Computed values

crystal  system  functional  zero-point energy [eV]  lowest harmonic wavenumber [cm-1]  highest harmonic wavenumber [cm-1]
gaseous WO(OH)2  name: dihydroxooxotungsten  ωB97X-D3(BJ)  0.792  137  3935